Calculated properties

PET-OMAD-S (machine-learned potential) gives SiGe (P3m1) (uniaxial strain ε = -2% along [0001]) an atomic volume of 21 Å3/atom.
DFT-r2SCAN gives Ru<sub>3</sub>Ir (P-3m1) an atomic volume of 14 Å3/atom.
DFT (LDA) gives CdZn<sub>4</sub>Te<sub>5</sub> (I-4m2) (under biaxial strain of +1% in the (001) plane) an atomic volume of 29 Å3/atom.
DFT-PBEsol predicts that Ag<sub>2</sub>NiSn (Pmn2<sub>1</sub>) (under biaxial strain of -1.6% in the (010) plane) has an atomic volume of 16 Å3/atom.
SevenNet-l3i5 (machine-learned potential) gives NbVN<sub>2</sub> (Pmm2) (under biaxial strain of +0.8% in the (001) plane) an atomic volume of 10 Å3/atom.
PET-OMat-S (machine-learned potential) gives Ta<sub>3</sub>Mn<sub>3</sub>Sb<sub>2</sub> (Pmm2) an atomic volume of 17 Å3/atom.
SevenNet-0 (machine-learned potential) gives CoNi<sub>2</sub>Ge<sub>6</sub> (I4/mmm) an atomic volume of 16 Å3/atom.
DFT-PBE gives B20 RuGe (under biaxial strain of -1% in the (111) plane) an atomic volume of 14 Å3/atom.